Computed values

| Formula | Symmetry | Method | Remark | Result |
|---|---|---|---|---|
| orthorhombic CaPd$_6$In$_5$ | Cmmm, no. 65 | r2SCAN | - | elastic constant C$_{44}$ 53.3 GPa; elastic constant C$_{55}$ 49.0 GPa; elastic constant C$_{66}$ 18.8 GPa |
| orthorhombic Ba$_2$MnTe$_3$ | Cmcm, no. 63 | r2SCAN+rVV10 | elastically unstable | elastic constant C$_{11}$ 57.3 GPa; elastic constant C$_{12}$ 22.2 GPa; elastic constant C$_{13}$ 10.2 GPa; elastic constant C$_{22}$ 32.3 GPa; elastic constant C$_{23}$ 15.3 GPa; elastic constant C$_{33}$ 37.6 GPa |